DFT results

Calculations on Na4SiO4 (P-1) with PW91 yield a calculated Eg of 3.40 eV.
With DFT-LDA, we obtain for the (110) surface of CoPtAl2 (P4/mmm) (4.2 Å film) a D(E) averaged from about 0.2 eV below to about 0.2 eV above EF of 0.653 states/eV per atom and a largest on-site spin moment of 0.000 μ_B.
With r²SCAN, we obtain for a (001)-oriented FeB-type manganese monoboride surface (Pnma, #62) (8.1 Å thick film) (remark: doubtful: it includes the strain energy of another functional's geometry) a surface energy per unit area of 3.47 J/m2.
With GGA-PBE, we obtain for a (11-20)-oriented CuBi surface (P63/mmc, #194) (6.6 Å thick film) a surface energy per unit area of 0.59 J/m2.
With GGA-PBEsol, we obtain for a P-for-N substitution in wurtzite gallium(III) nitride (1 out of 18) a calculated maximum gap around the Fermi energy of 1.461 eV and a calculated energy of the lowest unoccupied state relative to the highest occupied state of 1.461 eV. As measured, undoped GaN (P63mc) has a band gap of 3.4 eV (bulk).
With r2SCAN+D4, we obtain for γ-GaSe (R3m) an orientationally averaged effective hole mass (harmonic average) of 0.323 m₀. Measurements on GaSe (phase not stated) find a hole mass of 0.5 m_e (density-of-states, approximate value, p-type, Hall constant).
Calculations on NiPt3Si4 (P21/m, #11) with BLYP yield a calculated Eg of 0.00 eV.
With r2SCAN+rVV10, we obtain for ZrHf2Se3Te3 (Cm, #8) a D(E) averaged from about 0.4 eV below to about 0.4 eV above EF of 0.167 states/eV per atom.
Calculations on Be3MgO4 (Cm, #8) with GGA-PBE yield an average electron effective mass of 0.48 m₀.
Calculations on Cd4TeSSe2 (Pm) with Stillinger-Weber (force field) yield an energy relative to the composition-weighted average of Cd2SSe and Cd2TeSe in their R3m forms of 10.36 meV/atom.
Calculations on a free-standing 2D crystal of Ge4Se3Te (Cmc21, #36) (2L) with LAK yield an electron affinity χ of 3.41 eV.
Calculations on a thin (11-20)-oriented layer of nickel (Ni) (thickness ≈ 8 Å, Fe substituted for the outermost Ni) with DFT-LDA yield a D(E) averaged from about 0.2 eV below to about 0.2 eV above EF of 1.448 states/eV per atom, a spin polarisation in the vicinity of the Fermi level of -68.13 % and a largest on-site spin moment of 3.061 μ_B.
With GGA-PBE, we obtain for a (10-10)-oriented In5AlN6 surface (P31m, #157) (10.5 Å thick film) an electron affinity χ of 4.75 eV.
With GGA-PBEsol, we obtain for Sr4SeS3 (Pm-3m, #221) a calculated Eg of 2.20 eV.
Calculations on InScYN3 (P3m1, #156) with BLYP (remark: doubtful) yield an orientationally averaged effective hole mass (harmonic average) of 0.567 m₀.
Calculations on a Ti-for-Nb substitution (site 2 of 2) in Nb3Sb (P42/mmc, #131) (-1.6% equibiaxial strain parallel to (001), Ti doping level 16.7%) with GGA-PBEsol (remark: doubtful) yield a D(E) averaged from about 0.4 eV below to about 0.4 eV above EF of 0.789 states/eV per atom.
Calculations on a neutral vacancy on the O sublattice (site 3 of 5) in BiSbAs2O10 (P-1, #2) (simulation box of 28 atoms) with GGA-PBE yield a calculated energy of the lowest unoccupied state relative to the highest occupied state of 0.960 eV.
With HSE06@PBE, we obtain for a thin (0001)-oriented layer of silicon dioxide (SiO2) (thickness ≈ 7 Å, Se substituted for the outermost O) an electron affinity χ of 3.70 eV.
Calculations on the (110) facet of elpasolite (dipotassium sodium hexafluoroaluminate) (5.7 Å thick film) with HSE06@PBE yield a calculated direct band gap of 7.419 eV.
With GGA-PBEsol, we obtain for spinel Si2GeN4 a mean atomic volume of 8.9 Å^3/atom.
Calculations on a neutral vacancy on the Ti sublattice in TiSiC2 (R3m, #160) (28-site supercell, all Δμ = 0 relative to the elemental phases) with RPBE (remark: doubtful: it includes the strain energy of another functional's geometry) yield a defect formation energy of 7.11 eV.
With PBE+D3(BJ), we obtain for a free-standing 2D crystal of ZrHfS2Se2 (Cm, #8) (1-layer-thick film) an ionization energy of 5.76 eV.
With revTPSS, we obtain for a (110)-oriented SnTiS4 surface (Imma, #74) (5.0 Å thick film) an ionization energy of 6.04 eV.
Calculations on titania (TiO2) (Pnma, #62) with GGA-PBEsol (remark: doubtful: it includes the strain energy of another functional's geometry) yield a formation energy per atom of -3.08 eV per atom. As measured, TiO2 (tetragonal (γ)) has a formation enthalpy of -944 kJ/mol (298 K).